First-principles data

Formula  Method  Result
TaN(101̄1) (P6̄m2)/Tl₂BeF₄(001) (Pnma)  r2SCAN+rVV10  shortest film–substrate distance 2.07 angstrom; interface dipole 0.95 eV
SrZn₂P₂(0001) (P3̄m1)/C(110) (Fd3̄m)  r2SCAN+rVV10  shortest film–substrate distance 1.95 angstrom